Simulation summary

| Crystal | Symmetry | System | Theory | Remark | Result | expt. |
|---|---|---|---|---|---|---|
| Be$_{5}$Zn | P6/mmm, hexagonal | - | vdW-DF-cx | - | V/N 9.3 A^3/atom | - |
| ilmenite TiFeO3 | R-3 | +2% biaxial strain in the (0001) plane | DFT (PBE) | - | ε$_{⊥}$ (normal to the (0001) plane) -2.009 % | - |
| Ba$_{2}$TiPbO$_{6}$ | P4/mmm, tetragonal | at 16 GPa | PET-OMat-S (machine-learned potential) | - | V/N 13.4 A^3/atom | - |
| Cd$_{2}$SbBr | P3m1, trigonal | - | DFT-LDA | - | DOS within ~0.4 eV of E$_{F}$ 0.220 states/eV per atom | - |
| Hf3SiO8 | Immm | -0.75% biaxial strain in the (100) plane | r2SCAN meta-GGA | - | average electron effective mass 0.93 m₀ | - |
| cubic perovskite rubidium niobate | - | - | WC | - | average electron effective mass 0.38 m₀ | - |
| B3 aluminum phosphide | - | - | GFN1-xTB (tight binding) | without LO-TO splitting | maximum zone-center phonon frequency (no LO-TO splitting) 369 cm-1 | zone-centre TO phonon = 54.5 meV (zincblende) |
| LiSbTe2 | P-3m1 | -3% uniaxial strain along [0001], other dimensions held | HSE06@PBE | - | theoretical E$_{gap}$ 0.86 eV | - |